DFT results

## CsRbCaBrI3 (Imm2)
GGA-PBEsol results
m_e*: 0.33 m₀